Relaxed structures from a DFT study of C on N's site next to Y on Al's site in AlN (P63mc)

They can include metastable forms, forms that only their symmetry keeps from distorting, and reference structures, such as a clean host or a free molecule. Many lattices were held, and may come from another functional. Learned potentials proposed many of the starting structures, and made any amorphous part.

A supercell with the defect (79 Al, 1 C, 79 N and 1 Y atoms, charge +3), relaxed in r2SCAN:
160
Lattice="-12.4285 0 0 6.2142 -5.3817 9.9579 -1.5536 13.4542 0" pbc="T T T"
Al -6.209 1.792 0.009
Al -3.114 1.796 0.012
Al -4.655 4.488 0.005
Al -3.106 7.185 0
Al -4.662 9.866 0.027
Al -1.562 9.873 0.013
Al -12.436 12.559 0.005
Al -9.322 12.559 0.01
Al -6.224 12.571 0.032
N -10.853 4.361 1.775
Al -10.736 6.172 1.818
N -10.885 -0.9 1.901
N -7.765 -0.908 1.911
N -4.661 -0.887 1.923
N -1.565 -0.903 1.896
N -9.307 1.764 1.904
N -6.205 1.786 1.911
N -3.114 1.797 1.913
N -0.011 1.783 1.895
N -7.752 4.461 1.87
N -4.655 4.491 1.911
N -1.545 4.506 1.9
N -9.223 7.205 1.856
N -6.172 7.192 1.863
N -3.091 7.187 1.893
N -10.906 9.853 1.885
N -7.747 9.886 1.878
N -4.658 9.865 1.912
N -1.558 9.852 1.906
Al -9.293 3.553 2.433
Al -0.002 3.57 2.438
Al -7.673 6.249 2.428
N 0.142 7.058 2.409
Al -9.305 9.035 2.436
Al -10.88 0.892 2.473
Al -7.748 0.884 2.493
Al -4.66 0.898 2.514
Al -1.567 0.888 2.477
Al -6.198 3.568 2.494
Al -3.112 3.579 2.492
Al -4.659 6.284 2.49
Al -6.213 8.973 2.487
Al -3.118 8.976 2.509
Al -10.883 11.677 2.485
Al -7.759 11.668 2.501
Al -4.666 11.661 2.496
Al -1.569 11.677 2.485
Al -1.67 6.234 2.576
Al -0.021 9.082 2.581
C 0.809 6.631 3.542
N -0.046 3.589 4.348
N -7.646 6.188 4.302
N -9.363 9.118 4.314
N -6.208 -1.78 4.401
N -3.116 -1.797 4.398
N -0.021 -1.753 4.382
N -9.344 -1.744 4.379
N -7.743 0.903 4.418
N -4.659 0.893 4.439
N -1.579 0.897 4.382
N 1.545 0.928 4.379
N -6.192 3.542 4.418
N -9.316 3.605 4.352
N -3.111 3.585 4.394
N -4.679 6.283 4.382
N -1.694 6.273 4.443
N -6.238 8.963 4.382
N -3.122 8.98 4.404
N -0.057 9.086 4.447
Y -9.578 7.026 4.781
Al -7.77 -0.905 4.967
Al -4.659 -0.908 4.986
Al -1.576 -0.889 4.974
Al 1.535 -0.872 4.976
Al -9.304 1.76 4.955
Al -6.194 1.774 5.022
Al -3.108 1.8 4.981
Al -0.039 1.753 4.956
Al -7.718 4.457 4.964
Al -4.656 4.496 4.968
Al -1.594 4.487 5.006
Al -6.22 7.174 4.979
Al -3.204 7.203 5.024
Al -0.302 7.336 5.049
Al -7.778 9.88 4.972
Al -4.689 9.865 4.978
Al -1.622 9.948 5.018
Al 1.531 9.954 5.005
Al 1.52 4.108 5.06
N 3.096 1.821 6.85
N 1.549 4.516 6.84
N -6.232 -3.603 6.868
N -3.118 -3.605 6.871
N -0.017 -3.575 6.9
N 3.1 -3.578 6.889
N -7.783 -0.909 6.863
N -4.656 -0.917 6.906
N -1.548 -0.892 6.87
N 1.551 -0.883 6.873
N -3.086 1.804 6.899
N 0.01 1.818 6.851
N -7.779 4.499 6.856
N -4.65 4.508 6.867
N -1.552 4.495 6.886
N -6.233 7.171 6.878
N -3.123 7.189 6.904
N -0.012 7.186 6.871
N 3.07 7.164 6.989
N -6.193 1.785 7.061
Al -6.238 -1.818 7.444
Al -3.081 -1.825 7.443
Al -4.575 0.849 7.441
Al -7.837 0.856 7.424
Al -1.522 0.892 7.45
Al -6.209 3.676 7.427
Al 0.005 -1.783 7.478
Al 3.092 -1.792 7.48
Al 1.551 0.903 7.459
Al -3.108 3.612 7.462
Al -0.025 3.593 7.484
Al 3.126 3.601 7.481
Al -7.782 6.295 7.492
Al -4.674 6.3 7.484
Al -1.58 6.286 7.491
Al 1.521 6.296 7.541
Al -6.228 8.966 7.466
Al -3.118 8.978 7.491
Al -0.008 9 7.491
Al 3.094 8.972 7.492
N -6.245 -1.816 9.337
N -3.067 -1.83 9.331
N -1.506 0.889 9.343
N 4.642 0.884 9.345
Al -6.216 1.798 9.344
N -6.216 3.616 9.346
N -4.665 -4.485 9.369
N -1.545 -4.491 9.382
N 1.555 -4.485 9.376
N 4.646 -4.483 9.385
N 0.02 -1.797 9.369
N 3.107 -1.79 9.377
N 1.578 0.9 9.353
N -3.1 3.622 9.357
N 0.011 3.595 9.357
N 3.107 3.594 9.364
N -7.769 6.269 9.386
N -4.665 6.283 9.378
N -1.551 6.295 9.371
N 1.526 6.267 9.403
N -4.61 0.876 9.504
Al -4.651 -1.035 9.847
Al -1.529 -0.916 9.93
Al 0.04 1.8 9.939
Al -2.986 1.855 9.891
Al -6.228 -3.611 9.953
Al -3.096 -3.618 9.956
Al 4.655 -0.906 9.954
Al -4.664 4.501 9.954
Al -1.531 4.514 9.951
Al 3.097 7.174 9.953
